Crystal & Space group & Case & Functional & Remark & Result \\
\hline
Hf3Ir2Cu & P2/m & - & r2SCAN & - & mean density of states in a window of roughly ±0.4 eV centred on EF 0.530 states/eV per atom \\
LuAgTe2 & P-42_1m & (100)-oriented surface, 13.7 Å film & HSE06 & - & average distance from each atom to its closest neighbor 2.834 angstrom; film thickness t from the outermost nuclear positions 14.04 angstrom; shortest interatomic contact 2.711 angstrom \\
Cu4GaTe5 & R3m & - & OFR2 & - & mean density of states in a window of roughly ±0.2 eV centred on EF 0.584 states/eV per atom \\
Au2Ag8Zn & C2/m & (001)-oriented surface, 12.3 Å film & LDA & - & electron work function 4.60 eV \\
CsIn3 & F222 & Sn substituting for In (6-fold site), 1 in 18 & r2SCAN & - & length of lattice vector a 10.16 angstrom; length of lattice vector b 10.13 angstrom; lattice parameter c 16.89 angstrom; mean dopant–neighbour distance over the 6 closest atoms 3.114 angstrom; relative variation of the volume per atom 1.216 % \\
Si5C & P2/m & neutral v_Si defect (site 5 of 5), 48-atom cell, Si-rich & SevenNet-l3i5 (machine-learned potential) & - & energy of formation 0.87 eV \\
HfTiIr4Zn2 & P4/mmm & - & PBEsol & doubtful: the average over energy may be far from the value at the Fermi level itself, and can even change the other way & mean density of states in a window of roughly ±0.4 eV centred on EF 0.209 states/eV per atom \\
Na4Zn2TiSnS2Se6 & Cm & - & MACE-MPA-0+D3(BJ) (machine-learned potential) & - & polycrystalline transverse sound velocity 1.611 km/s; Debye temperature ΘD from the average sound velocity 186.8 K \\
VOF3 & - & neutral O vacancy in a sheet, 40-atom cell & HISS & doubtful & ionisation energy 9.26 eV \\
LaIrRhSb2 & P4/nmm & neutral v_Sb defect (4-fold site), 30-atom cell & r2SCAN & - & mean density of states in a window of roughly ±0.4 eV centred on EF 0.637 states/eV per atom \\
HfPtGe & Pnma & (001)-oriented surface, 19.1 Å film & r2SCAN & - & average distance from each atom to its closest neighbor 2.601 angstrom; film thickness t from the outermost nuclear positions 17.82 angstrom; shortest interatomic contact 2.496 angstrom \\
Ta6Mo5Co & Immm & (001)-oriented surface, 13.5 Å film & optPBE-vdW & doubtful: it includes the strain energy of another functional's geometry & E_surf 2.88 J m-2 \\
CaCo2Sb2 & I4/mmm & - & r2SCAN & - & calculated band gap 0.00 eV \\
LaRhGe & P6_3/mmc & (11-20)-oriented surface, 8.5 Å film & r2SCAN+SOC & - & mean density of states in a window of roughly ±0.2 eV centred on EF 0.590 states/eV per atom \\
Ba2InTe4 & P2_1/m & neutral v_In defect, 28-atom cell & HSE06 & doubtful: the cells may differ in a second way, such as a distortion that only some of them made, so their differences needn't come from the stated change & mean density of states in a window of roughly ±0.4 eV centred on EF 0.418 states/eV per atom \\
SrIrGe3 & I4mm & neutral Sr vacancy, 25-atom cell & r2SCAN & - & mean density of states in a window of roughly ±0.4 eV centred on EF 0.426 states/eV per atom \\